Formula  Space group  System  Functional  Energy relative to the unstrained cell [meV/atom]  Mean in-plane stress, positive in tension [GPa]
Mg$_2$SO  P4/mmm, no. 123  +1% biaxial strain in the (001) plane, other dimensions held  PBE  1.835  2.152